Simulation summary

According to DD-PBE0 on HSE06 geometries, Cu_{Hf} in monoclinic hafnium(IV) oxide (charge -1, spin 1, about C1 symmetry, nucleus: Hf with 7 O at 2.04 to 2.24 Å, 3.08 Å from the atom with the most spin) (remark: hardly checked against measurements for such a metal; the ground state is unsure; the isotropic part lacks core polarization) has an isotropic ¹⁷⁷Hf hyperfine coupling a of -5.43 MHz and an axial ¹⁷⁷Hf hyperfine coupling b (A∥ = a + 2b) of 0.30 MHz.